Computed values

With DFT (r2SCAN), we obtain for Bi₁₂HfO₂₀ in R3 an atomic volume of 17 A^3/atom. With r2SCAN+rVV10, we obtain for Cd₄S₃Br₂ in I-4m2 an atomic volume of 28 A^3/atom.